Calculated properties

Compound & Case & Method & Remark & Result \\
\hline
(Ga, La) co-doped layered hexagonal AlN with 16.7% Ga and 16.7% La on the cation sites, layers held flat & cell and ions relaxed to zero stress, single Al$_{32}$Ga$_{8}$La$_{8}$N$_{48}$ SQS cell & r2SCAN+rVV10 & not checked against measurements & lattice parameter a 3.452 angstrom; c-axis lattice parameter 4.544 angstrom \\
HCOOH* → HCO* + OH* step on acac-precovered Ru(0001) (2.5 acac nm⁻²) & 1.59 nm² cell, acac: acetylacetonate & harmonic transition-state theory on r2SCAN+rVV10//rev-vdW-DF2 & the same calculation in rev-vdW-DF2 missed its lab check on clean surfaces' barriers; any barrier to entering the layer is left out & log10(s$_{r}$) at 300 °C, with s$_{r}$ the reactive sticking coefficient without blocking by the layer 0.0 \\